Simulation summary

We ran HSE06//r2SCAN+rVV10 on the initially clean (1-102) facet of α-phase Al<sub>2</sub>O<sub>3</sub> with HF adsorbed to a surface density of 8.2 × 10¹⁴ molecules/cm² (1.22 nm² cell) and found that its E<sub>HOMO</sub> of the slab's top half (vs. vacuum level) is -10.72 eV.